Calculated properties

At the vdW-DF2 level, BaSn2O3 [C2/c] shows a ΔHf of -2.08 eV atom⁻¹.
According to AM05, Ni3IrSc2 [R-3m] has a ΔHf of -0.61 eV atom⁻¹.
According to PBEsol+D3, SrLi2SiO4 [I-42m] has a ΔHf of -2.85 eV atom⁻¹.
According to TM, W3N [P6322] has a ΔHf of -0.04 eV atom⁻¹.
At the r²SCAN level, Ag2CsCl2I [P21/m] shows a ΔHf of -1.13 eV atom⁻¹.
At the AM05 level, InZr2As [R3m] shows a ΔHf of -0.69 eV atom⁻¹.
According to PBEsol, AlTiRu [I4mm] has a ΔHf of -0.59 eV atom⁻¹.
According to HSE06, CuInCa2P2 [P-6m2] has a ΔHf of -0.54 eV atom⁻¹.
According to OFR2, Ba2MgTeO6 [Fm-3m] has a ΔHf of -2.40 eV atom⁻¹.
At the rMS-RPBEl level, CuRhIrTi [F-43m] shows a ΔHf of -0.50 eV atom⁻¹.
According to r²SCAN, PtYAs [P-6m2] has a ΔHf of -1.38 eV atom⁻¹.
At the HSE06 level, TiCu2F6 [P-31m] shows a ΔHf of -2.50 eV atom⁻¹.
According to MACE-MPA-0 (machine-learned potential), Mn3PdB2 [Fmm2] has a ΔHf of -0.21 eV atom⁻¹.
At the PET-OMat-S (machine-learned potential) level, TiNiAs [P63/mmc] shows a ΔHf of -0.63 eV atom⁻¹.
According to PBEsol, Zn5S3SeTe [R3m] has a ΔHf of -0.66 eV atom⁻¹.
At the LAK level, NbTiSi4 [Amm2] shows a ΔHf of -0.38 eV atom⁻¹.